Computed values

GGA-PBE run on Ca2 Pt1 Zn1(010) surface (Amm2, #38), 4.2 Å thin film finished: mean distance to the nearest neighbour = 2.702 Å, distance between the film's outermost nuclei = 3.094 Å, shortest distance between two atoms = 2.544 Å
GGA-PBE run on Co1 Ge1 Ir1 Si1, (100)-oriented slab, thickness ≈ 14 Å, indices referred to the ordered cell, Pd substituted for the outermost Ge finished: mean distance to the nearest neighbour = 2.370 Å, height between the outermost atoms = 12.99 Å, distance from a replaced site to the nearest atom of the rest of the film = 2.536 Å
GGA-PBEsol run on As1 Cl1 Mg2(11-20) surface (R3m, #160), 10.9 Å thin film finished: mean distance to the nearest neighbour = 2.568 Å, distance between the film's outermost nuclei = 8.045 Å, shortest distance between two atoms = 2.451 Å
GGA-PBE run on Al1 Ga4 P5(100) surface (I-4, #82), 4.4 Å thin film finished: mean distance to the nearest neighbour = 2.349 Å, distance between the film's outermost nuclei = 3.300 Å, shortest distance between two atoms = 2.242 Å
r²SCAN run on B3Sb2As (Imm2), (100) surface, 3.6 Å film finished: mean distance to the nearest neighbour = 2.056 Å, distance between the film's outermost nuclei = 2.318 Å, shortest distance between two atoms = 1.967 Å
GGA-PBEsol run on La1 O8 Si2 Ta1(100) surface (I-4m2, #119), 3.4 Å thin film finished: mean distance to the nearest neighbour = 1.725 Å, distance between the film's outermost nuclei = 2.593 Å, shortest distance between two atoms = 1.607 Å
LDA run on TiCo2Mn (Fm-3m), (110) surface, 8.0 Å film finished: mean distance to the nearest neighbour = 2.381 Å, distance between the film's outermost nuclei = 6.236 Å, shortest distance between two atoms = 2.298 Å
GGA-PBEsol run on Al5 As4 P1(010) surface (Cm, #8), 8.0 Å thin film finished: mean distance to the nearest neighbour = 2.401 Å, distance between the film's outermost nuclei = 6.532 Å, shortest distance between two atoms = 2.331 Å
PBE+D3(BJ) run on S1 Se1 V1 (P3m1, #156), 2D sheet, 2-layer stack finished: mean distance to the nearest neighbour = 2.384 Å, height between the outermost atoms = 8.891 Å, mean spacing of the layers = 5.822 Å
GGA-PBEsol run on NbMoAs2 (P-6m2), (11-20) surface, 9.5 Å film finished: mean distance to the nearest neighbour = 2.520 Å, distance between the film's outermost nuclei = 8.734 Å, shortest distance between two atoms = 2.390 Å
GGA-PBE run on 6H-ZnS(10-10) surface, 4.4 Å thin film finished: mean distance to the nearest neighbour = 2.201 Å, distance between the film's outermost nuclei = 3.990 Å, shortest distance between two atoms = 2.086 Å
GGA-PBEsol run on Ge1 Pd1 Pt1 Si1(100) surface (Pmn21, #31), 5.4 Å thin film finished: mean distance to the nearest neighbour = 2.403 Å, distance between the film's outermost nuclei = 3.562 Å, shortest distance between two atoms = 2.357 Å
LDA run on Al3 B1 N4, 2D sheet finished: mean distance to the nearest neighbour = 1.610 Å, height between the outermost atoms = 0.000 Å, lattice constant a = 5.903 Å, mean distance from B to its 3 nearest neighbours = 1.506 Å, mean distance from Al to its 3 nearest neighbours = 1.776 Å
GGA-PBE run on Ge1 Ir2 Si1(100) surface (P21, #4), 4.8 Å thin film finished: mean distance to the nearest neighbour = 2.466 Å, distance between the film's outermost nuclei = 3.303 Å, shortest distance between two atoms = 2.403 Å
r²SCAN run on Hf1 Se1(11-20) surface (P-6m2, #187), 5.2 Å thin film finished: mean distance to the nearest neighbour = 2.694 Å, distance between the film's outermost nuclei = 4.055 Å, shortest distance between two atoms = 2.675 Å
GGA-PBE run on Fe1 Ni1(11-20) surface (R-3m, #166), 5.0 Å thin film finished: mean distance to the nearest neighbour = 2.430 Å, distance between the film's outermost nuclei = 3.688 Å, shortest distance between two atoms = 2.406 Å